DFT results

crystal	space group	method	magnetic moment per atom [μ_B/atom]
Ca7Y5Os4O24	P1	r²SCAN	0.0